triclinic In2MgS3Se (P1, No. 1) was studied in PBEsol, where its orientationally averaged effective hole mass (harmonic average) equals 0.452 mₑ, its isotropic shear modulus μ (Hill approximation) equals 15.39 GPa, its Hill Young's modulus EH equals 39.36 GPa, its highest Γ-point phonon frequency of the simulation cell equals 341.5 cm⁻¹, its E_mix (ref. MgIn2Se4 and MgIn2S4, both I-4) equals 1.222 meV/atom and its νH equals 0.279.
monoclinic Mg4Ra2SSe5 (C2, No. 5) was studied in r2SCAN, where its orientationally averaged effective hole mass (harmonic average) equals 0.438 mₑ, its highest Γ-point phonon frequency of the simulation cell equals 297.8 cm⁻¹ and its E_mix (ref. RaMg2S3 and RaMg2Se3, both Immm) equals 1.625 meV/atom.